Simulation summary

- MgZrN₂ (space group I4₁/amd), element: Mg: r2SCAN, initial state alone mean Mg 2p3/2 core-electron binding energy (CEBE) neglecting final-state effects 47.45 eV, initial-state ΔEB of Mg 2p3/2 (max − min over sites) 0.00 eV